DFT results

## splitting of CF3C(O)O* into co-products CF3* and CO2* on the (111) face of rhodium
r2SCAN+rVV10//rev-vdW-DF2 results
remark: not checked against measurements; the slab's lower magnetic state isn't used
reaction energy for separately adsorbed reactants and products: 0.22 eV

## Ru–TMM bond scission on Ru(0001) (Ru(TMM)(CO)2* → Ru(CO)2* + TMM*), tmm: trimethylenemethane
optB88-vdW//rev-vdW-DF2 results
remark: this method puts whole depositions too far uphill
reaction energy for separately adsorbed reactants and products: -0.37 eV

## dissociation of adsorbed Ti(NH2)I2 into adsorbed Ti(NH)I2 and H on the N/Ti-terminated TiN(100) surface
r2SCAN+rVV10//rev-vdW-DF2 results
remark: this method puts whole depositions too far uphill
reaction energy for separately adsorbed reactants and products: 0.31 eV

## dissociation of adsorbed BBB into adsorbed B2 and B on the Al/Co-terminated CoAl(110) surface
optB88-vdW//rev-vdW-DF2 results
remark: not checked against measurements; the surface itself rearranges
reaction energy for separately adsorbed reactants and products: 0.63 eV